crystal, space group, case, theory, remark, result, observed
CS2, P42/mnm, at 1.5 GPa, rVV10, doubtful, directional harmonic mean hole mass ⟨1/m_h*⟩⁻¹ 0.778 m_e, -
NiPt, Pmma, at 6 GPa, r2SCAN meta-GGA, -, mean atomic volume 12.9 Å3/atom, -
TiNb15, Pm-3m, +2.4% biaxial strain in the (110) plane, MS1, -, density of electronic states g(E) within roughly 0.4 eV on either side of the Fermi level 1.384 states/eV per atom, -
Al3GaSe6, Cm, -, HSE06 hybrid DFT, -, distance from selenium to the closest atom in its first coordination shell 2.339 Å; distance from selenium to the furthest atom in its first coordination sphere 2.475 Å, -
PF3 (trifluorophosphine), Ama2, "(100) biaxial strain, ε = -1.5%", HSE06+D3, -, calculated E_g 7.25 eV, -
C2Ge5Sn7, Cm, -, PET-MAD-S 1.6 (machine-learned potential), -, mean atomic volume 24.6 Å3/atom, -
Mg2SiTe4, I-42m, -, HSE06 hybrid DFT, -, mean atomic volume 34.6 Å3/atom, -
Ge4Hf2NbNi4, Immm, -, DFT (PBEsol), -, lowest ω_opt(Γ) (< 0 if imaginary) 64.27 1/cm, -
Ba3Ag2Sb4, C2/m, -, DFT (PBEsol), -, cell length a 12.62 Å; length of lattice vector b 4.866 Å; c lattice constant 9.598 Å; crystallographic density D_x 6.449 g/cm³; avg. NN distance r_NN 2.997 Å; lattice parameter β (conventional cell) 103.2 deg, -
AlCo2GaPd2Re2, P-4m2, -, HSE06 hybrid DFT, -, calculated E_g 0.00 eV, -
C16H10HgN4O2, P-1, -, rVV10, -, electron band mass 1.04 m_e, -
chalcopyrite copper aluminium diselenide, -, -1% [001] uniaxial strain, r2SCAN meta-GGA, -, calculated E_g (direct) 1.529 eV, "unstrained CuAlSe2 (chalcopyrite, I-42d): band gap = 2.67 eV"
C28H26Si2, P-1, -, TASK, doubtful, electron band mass 4.63 m_e, -
Co7Pd3, C2/m, -, EAM (force field), -, lowest ω_opt(Γ) (< 0 if imaginary) 81.54 1/cm, -
AgAlMg2Te4, I-42m, "(100) biaxial strain, ε = -1.5%", evGW@r2SCAN, -, calculated E_g 3.31 eV, -
C20H10N4S2, P-1, at 1 GPa, r2SCAN+D3(BJ), -, calculated E_g 0.68 eV, -
Mg3GaSn4, Pmmm, -, DFT (PBEsol), -, ΔE_f -0.12 eV/atom, -
C20H12Cl2N4O4, Cc, -, PBEsol+D3, doubtful, electron band mass 6.05 m_e, -
Nb3GeO6, P6322, -0.8% biaxial strain in the (0001) plane, r2SCAN meta-GGA, -, density of electronic states g(E) within roughly 0.4 eV on either side of the Fermi level 0.436 states/eV per atom; total energy per atom referenced to zero strain 2.610 meV/atom; mean in-plane stress σ_∥ (positive = tensile) -3.727 GPa, -
SrCaSc4O8, Amm2, on the lattice of SrCaY4O8, DFT (PBEsol), -, directional harmonic mean hole mass ⟨1/m_h*⟩⁻¹ 1.348 m_e, -
HfS3Se5Sn3, P3m1, -, rev-vdW-DF2, -, calculated E_g 0.54 eV, -
UOS (uranium oxysulphide), P4/nmm, -, DFT (PBEsol), doubtful, density of electronic states g(E) within roughly 0.2 eV on either side of the Fermi level 2.165 states/eV per atom; near-E_F spin polarization 95.02 %, -
Nb5Mo, P4/mmm, -, HSE06 hybrid DFT, -, calculated E_g 0.00 eV, -
Cu2SnTe3, P21/m, -, rev-vdW-DF2, -, mean atomic volume 26.4 Å3/atom, -
In3S6Sc, R32, "ordering with R32 symmetry, 50% of pairs unlike", vdW-DF-cx, -, electron band mass 0.14 m_e, -
Sr2HfSnO6, C2/m, at 10 GPa, DFT (PBEsol), -, mean atomic volume 12.6 Å3/atom, -
CuIr3Ni2, P3m1, -, BLYP, -, density of electronic states g(E) within roughly 0.2 eV on either side of the Fermi level 1.310 states/eV per atom, -
AlC2Mo3 MAX phase, -, in the Mo3GaC2 lattice, HSE06 hybrid DFT, -, calculated E_g 0.00 eV, -
CaGe4O9, C2, "+1% biaxial strain in the (010) plane, other dimensions held", HSE06 hybrid DFT, -, calculated E_g 4.98 eV, -
GaMgPt2, Fm-3m, -, DFT (PBEsol), -, mean atomic volume 14.8 Å3/atom, -
NZr6, P-31m, +0.5% [11-20] uniaxial strain, DFT-LDA, -, density of electronic states g(E) within roughly 0.2 eV on either side of the Fermi level 0.939 states/eV per atom, -
KTaN2, Fd-3m, -, mBEEF, -, mean atomic volume 21.3 Å3/atom, -